Computed values

Cu2HgGeSe2Te2 [#42] by SevenNet-l3i5 (machine-learned potential) → lowest optical phonon frequency at Γ (imaginary shown as negative) 29.25 cm⁻¹
Ni3InAl2 [P4/mmm] by GGA-PBEsol → lowest optical phonon frequency at Γ (imaginary shown as negative) 105.5 cm⁻¹